{"compound": "w-GaN:Lu with Lu at 8.33% of cation sites", "system": "fully relaxed, single Ga44Lu4N48 SQS", "method": "r²SCAN+rVV10", "remark": "not checked against measurements", "kt² [%]": 3.1}
{"compound": "zircon-type HfSiO4", "system": "O vacancy paired with an O vacancy, charge -1, spin 1/2, about C1 symmetry, nucleus: Si with 3 O at 1.69 to 1.70 Å, 3.02 Å from the atom with the most spin", "method": "DFT-HSE06", "remark": "this charge is never the stable one", "spin density integrated over the atom's Voronoi cell [electrons]": 0.089, "integrated s spin density inside the atomic PAW sphere [electrons]": -0.008, "Np↑ − Np↓ in the atom's PAW sphere [electrons]": 0.004, "Nd↑ − Nd↓ in the atom's PAW sphere [electrons]": 0.012}
{"compound": "4H-SiC", "space_group": "P63mc", "system": "interstitial Ni, net spin 2 μB at charge +2 and 1 μB at charge +1, in a metastable form at charge +1", "method": "DFT-HSE06", "remark": "such barriers missed their lab check, and real ones can be far lower", "Marcus electron-capture barrier, q = +2 [eV]": 2.04, "classical barrier for hole capture at charge state +1 (configuration-coordinate diagram) [eV]": 0.00, "Marcus barrier for valence-band hole capture by the +1 charge state [eV]": 0.00}
{"compound": "clean TiN(100) slab", "system": "C atom (in CO; bonded to O, and to Ti of the surface) of the adsorbed product of the step Ru(dmbd)(CO)3 → Ru(dmbd)(CO)2* + CO* (dmbd = 2,3-dimethylbutadiene), adsorption density 0.86 nm⁻²", "method": "RPBE ΔSCF on r²SCAN+rVV10 geometries", "remark": "its lab check passed, but had no case like this; the product may have lower forms", "C 1s BE (vs. EF, one-point calibration to experiment) [eV]": 285.65}
{"compound": "amorphous InGaZnO4 with one O atom replaced by F", "system": "at an O site originally bonded to Ga at 1.93 Å, Zn at 1.95 Å, Ga at 1.97 Å", "method": "HSE06 (relaxed in HSE06)", "remark": "a learned potential made the glass; not checked against measurements; one site in one model", "reaction energy ΔE for V_O (charge 0) + ½F2 → filled site (charge +1) with EF at the conduction band minimum (negative if favourable) [eV]": -5.06, "reaction energy ΔE for V_O (charge +2) + ½F2 → filled site (charge +1) with EF at the conduction band minimum (negative if favourable) [eV]": -3.98}
{"compound": "amorphous InGaZnO_x (In/Ga/Zn molar ratio 5/1/3)", "system": "O atom (bonded to 2 In, 1 Ga and 1 Zn; 3.60 Å from the defect) at an O vacancy (charge 0; the missing O was bonded to 3 In and 1 Zn; nearest metals In at 1.7 Å, In at 1.8 Å, In at 2.7 Å, Zn at 2.7 Å and In at 3.6 Å)", "method": "HSE06 on r²SCAN geometries", "remark": "such values missed their lab check; a learned potential made the glass", "¹⁷O C_Q [MHz]": 1.72}
{"compound": "(-111)-oriented monoclinic HfO2 after surface hydroxylation (2.3 × 10¹⁴ terminal and 2.3 × 10¹⁴ bridging OH groups/cm²)", "system": "N atom (in C8H20HfN2; bonded to 2 C and Hf, and to Hf of the surface) of the adsorbed product of the step O-H* + O-Hf(NEt2)3* → (O)2Hf(NEt2)2* + HNEt2 (earlier: Hf(NEt2)4 binds at O-H and loses NEt2 as HNEt2), adsorption density 0.76 nm⁻²", "method": "r²SCAN ΔSCF on r²SCAN+rVV10 geometries", "remark": "its lab check passed, but had no case like this; the product may have lower forms", "nitrogen 1s ionisation energy referred to the adsorbate-free surface's vacuum level after calibration against a single measured line [eV]": 402.68}
{"compound": "β-Si3N4", "system": "H interstitial, charge -1, Cs symmetry, atom: the defect's H, with 2 Si as neighbours", "method": "DFT-r2SCAN", "Si–H–Si bond angle [degrees]": 108}
{"compound": "gas-phase dissociative ionization e⁻ + Al(CH2tBu)Cl2 → Al(CH2tBu)Cl⁺ + Cl + 2 e⁻", "method": "ωB97M-V//ωB97X-D3(BJ)", "remark": "not checked against measurements", "thermochemical threshold at 0 K [eV]": 11.44}
{"compound": "gas-phase reaction ReCp(CO)2(PF3) → ReCp(CO)2 + PF3", "method": "a collision-limit estimate on r²SCAN-D4//PBE0-D3(BJ)", "remark": "not checked against measurements", "log10 of an upper bound on the high-pressure rate constant in s⁻¹ at 200 °C": -13.3, "log10 of an upper bound on the high-pressure rate constant in s⁻¹ at 300 °C": -7.7, "log10 of an upper bound on the high-pressure rate constant in s⁻¹ at 400 °C": -3.8}
{"compound": "(11-20)-cut slab of B4 (wurtzite, P63mc) GaN with 10 cationic layers and vacuum on both sides", "system": "3 HF adsorbed on each surface per 29 Å² cell", "method": "r²SCAN+rVV10", "remark": "not checked against measurements; some molecules are loosely bound and turn easily; sensitive to the arrangement of H", "mean bond length of F bound to 1 cation (at the face with the lower vacuum level) [Å]": 1.82, "mean Bader charge of F bound to 1 cation (at the face with the lower vacuum level) [e]": -0.77, "average bond length of NH bonded to 3 cations on the surface with the lower vacuum level [angstrom]": 1.96, "average Bader charge of NH bridging 3 cations on the termination with the lower vacuum level [e]": -1.02, "average bond length of NH2 bonded to 2 cations on the surface with the lower vacuum level [angstrom]": 1.99, "average Bader charge of NH2 bridging 2 cations on the termination with the lower vacuum level [e]": -0.44}
{"compound": "the reaction Ru(EtCp)2* → Ru(EtCp)* + (EtCp)* on Ru(0001) precovered with 5.0 O per nm²", "system": "1.59 nm² cell", "method": "harmonic transition-state theory on RPBE//rev-vdW-DF2", "remark": "a lower path, on which other bonds change too, may exist; the path may rise further; any barrier to entering the layer is left out; only an estimate, as no saddle converged; may be too fast, as any rise to the separated fragments isn't counted", "log10 of the reactive sticking coefficient at 300 °C, neglecting site blocking by the layer": -28.9}